Computed values

When a slab model of the orthorhombic Pca21 HfO2 (101) surface (free-standing, 4 cation layers) (polar axis [001], no adsorbates) is calculated with HSE06 on r²SCAN+rVV10 geometries (remark: not checked against measurements; the k-mesh can miss a band edge), the ionization potential of the positively poled surface is 5.90 eV, the VBM depth below the vacuum level of the negative polar face is 7.10 eV, the electron affinity χ of the positively poled surface is 1.72 eV, the electron affinity χ of the negatively poled surface is 2.92 eV and the calculated band gap Eg (counting any surface states) is 4.18 eV. When a slab model of the orthorhombic Pca21 Hf0.5Zr0.5O2 (111) surface (free-standing, 5 cation layers) (c as the polar axis, Hf and Zr alternating plane by plane, 45 Å² slab cell carrying 1 added F⁻ on its positive face and the same number of added H⁺ on its negative face) is calculated with one-shot HSE06 on r²SCAN+rVV10 orbitals and geometries (remark: this method missed its lab check; sensitive to the arrangement of H; the k-mesh can miss a band edge), the ionisation energy I from bulk Ev at the surface with positive bound charge is 8.37 eV and the bulk-referenced IP on the negative side of the polarization is 7.17 eV. We ran one-shot HSE06 on r²SCAN+rVV10 orbitals and geometries on an unsupported (110) nanosheet comprising 7 cationic layers of t-ZrO2 (P42/nmc) (bare slab, Miller indices for a 3.6 × 3.6 × 5.2 Å cell) (remark: this method missed its lab check; it may have no barrier to the lower form; only metastable; the k-mesh can miss a band edge) and found that its ionization energy from the bulk VBM averaged over both surfaces is 8.82 eV. We ran r²SCAN+rVV10 on an isolated ZnO(10-10) slab of 6 cation planes built from the P6_3mc wurtzite phase (2×1 supercell, 2 HCl adsorbed on each surface per 34 Å² cell) (remark: not checked against measurements; sensitive to the arrangement of H; the k-mesh can miss a band edge) and found that its average ionization potential of the two surfaces is 7.68 eV, its χ (mean of both faces) is 6.11 eV and its calculated band gap Eg (counting any surface states) is 1.58 eV. We ran one-shot HSE06 on r²SCAN+rVV10 orbitals and geometries on anatase TiO2 (112) (bulk I41/amd, free-standing slab, 6 cation layers) (H2O uptake: 4 per 29 Å² per face) (remark: this method missed its lab check; some molecules are loosely bound and turn easily; sensitive to the arrangement of H; the k-mesh can miss a band edge) and found that its ionization energy from the bulk VBM averaged over both surfaces is 7.96 eV. When a free-standing (0001) film of 4 cation layers cut from layered hexagonal (P63/mmc) AlN (bare slab, Miller indices for a 3.3 × 3.3 × 4.1 Å cell) is calculated with one-shot HSE06 on r²SCAN+rVV10 orbitals and geometries (remark: not checked against measurements; the k-mesh can miss a band edge), the average ionization potential of the two surfaces is 6.38 eV, the χ (mean of both faces) is 1.61 eV and the calculated band gap Eg (counting any surface states) is 4.77 eV. When a free-standing (0001) film of 10 cation layers cut from wurtzite (P63mc) GaN (2×2 cell, with 3 × (F⁻ added on the positive face and H⁺ added on the negative face) per 35 Å² cell) is calculated with r²SCAN+rVV10 (remark: not checked against measurements; sensitive to the arrangement of H; the k-mesh can miss a band edge), the ionization potential of the positively poled surface is 7.60 eV, the VBM depth below the vacuum level of the negative polar face is 3.86 eV, the electron affinity χ of the positively poled surface is 5.59 eV, the electron affinity χ of the negatively poled surface is 1.85 eV and the calculated band gap Eg (counting any surface states) is 2.00 eV. When an unsupported (-111) nanosheet comprising 6 cationic layers of m-ZrO2 (P21/c) (2 Zr of the second cation layer replaced by Gd, with 1 O vacancy, per 44 Å² cell, no adsorbates) is calculated with r²SCAN+rVV10 (remark: not checked against measurements; the k-mesh can miss a band edge; 4f levels left out), the ionization energy of the surface near the dopants is 6.36 eV, the IP (far surface) is 6.43 eV, the depth of the conduction band minimum below the vacuum level of the face near the dopants is 2.75 eV, the electron affinity (EA) at the face farther from the dopants is 2.82 eV and the calculated band gap Eg (counting any surface states) is 3.61 eV. When a free-standing rock-salt (Fm-3m) MgO(100) slab with 8 cation layers (2×2 supercell, 4 H2O adsorbed on each surface per 35 Å² cell) is calculated with r²SCAN+rVV10 (remark: the same calculation in HSE06 missed its lab check; sensitive to the arrangement of H; the k-mesh can miss a band edge), the ionization energy from the bulk VBM averaged over both surfaces is 4.98 eV. We ran r²SCAN+rVV10 on a (001)-oriented freestanding β-Ga2O3 (C2/m) film 4 cation layers thick (bare slab, Miller indices for a 12.2 × 3.0 × 5.8 Å cell) (remark: the same calculation in HSE06 missed its lab check; it may have no barrier to the lower form; only metastable; the k-mesh can miss a band edge) and found that its ionization energy (IE) from the bulk VBM to the higher of the two faces' vacuum levels is 9.48 eV and its ionisation energy I from bulk Ev at the face with lower E_vac is 8.06 eV.